Computed values

Within Boltzmann equation in PET-MAD, on a structure that the potential relaxed and DFT didn't, Pb2LuSbO6 [C2/c] (temperature: 300, grain: 20) is found to have a fractional contribution of the wave-like channel to κph at T = 300 K from the BTE using a machine-learning potential (MLP) of 39 %, a MLIP-BTE ratio of four-phonon to total scattering for heat-conducting modes at T = 300 K of 16 %, a κ-weighted median phonon MFP (MLIP, BTE, 300 K) of 1.9 nm and a mean phonon thermal conductivity κph at 300 K and 20 nm grain size from the Boltzmann transport equation with a machine-learned interatomic potential of 1.06 W/(m·K).

Within Boltzmann equation in PET-MAD, on a structure that the potential relaxed and DFT didn't, half-Heusler ScPdSb (temperature: 300) is found to have a fractional contribution of the wave-like channel to κph at T = 300 K from the BTE using a machine-learning potential (MLP) of 1 %, a MLIP-BTE ratio of four-phonon to total scattering for heat-conducting modes at T = 300 K of 7 % and a κ-weighted median phonon MFP (MLIP, BTE, 300 K) of 73.7 nm.

2H-CuCoO2 (temperature: 300) was studied in Boltzmann equation in PET-MAD, on a structure that the potential relaxed and DFT didn't, where its fractional contribution of the wave-like channel to κph at T = 300 K from the BTE using a machine-learning potential (MLP) equals 0.0 %, its MLIP-BTE ratio of four-phonon to total scattering for heat-conducting modes at T = 300 K equals 7 % and its κ-weighted median phonon MFP (MLIP, BTE, 300 K) equals 152.2 nm.

Within Boltzmann equation in PET-MAD, on a structure that the potential relaxed and DFT didn't, CuZn3RhO5 [R3m, No. 160] (temperature: 300) is found to have a fractional contribution of the wave-like channel to κph at T = 300 K from the BTE using a machine-learning potential (MLP) of 1 %, a MLIP-BTE ratio of four-phonon to total scattering for heat-conducting modes at T = 300 K of 12 % and a κ-weighted median phonon MFP (MLIP, BTE, 300 K) of 65.9 nm.

Within Boltzmann equation in PET-MAD, on a structure that the potential relaxed and DFT didn't, Ba2ZnO2Te [Cmcm, No. 63] (temperature: 300) is found to have a fractional contribution of the wave-like channel to κph at T = 300 K from the BTE using a machine-learning potential (MLP) of 14 %, a MLIP-BTE ratio of four-phonon to total scattering for heat-conducting modes at T = 300 K of 10 % and a κ-weighted median phonon MFP (MLIP, BTE, 300 K) of 5.7 nm.

Within Boltzmann equation in PET-MAD, on a structure that the potential relaxed and DFT didn't, spinel MgSc2Se4 [Fd-3m] (temperature: 300, grain: 50) is found to have a fractional contribution of the wave-like channel to κph at T = 300 K from the BTE using a machine-learning potential (MLP) of 3 %, a MLIP-BTE ratio of four-phonon to total scattering for heat-conducting modes at T = 300 K of 6 %, a κ-weighted median phonon MFP (MLIP, BTE, 300 K) of 90.3 nm and a mean phonon thermal conductivity κph at 300 K and 50 nm grain size from the Boltzmann transport equation with a machine-learned interatomic potential of 3.09 W/(m·K).

RhOF [F-43m, No. 216] (temperature: 300) was studied in Boltzmann equation in PET-MAD, on a structure that the potential relaxed and DFT didn't, where its fractional contribution of the wave-like channel to κph at T = 300 K from the BTE using a machine-learning potential (MLP) equals 1 %, its MLIP-BTE ratio of four-phonon to total scattering for heat-conducting modes at T = 300 K equals 6 % and its κ-weighted median phonon MFP (MLIP, BTE, 300 K) equals 117.0 nm.

SrAs [P-62m, No. 189] (temperature: 300, grain: 50) was studied in Boltzmann equation in PET-MAD, on a structure that the potential relaxed and DFT didn't, where its fractional contribution of the wave-like channel to κph at T = 300 K from the BTE using a machine-learning potential (MLP) equals 7 %, its MLIP-BTE ratio of four-phonon to total scattering for heat-conducting modes at T = 300 K equals 7 %, its κ-weighted median phonon MFP (MLIP, BTE, 300 K) equals 21.5 nm and its mean phonon thermal conductivity κph at 300 K and 50 nm grain size from the Boltzmann transport equation with a machine-learned interatomic potential equals 2.21 W/(m·K).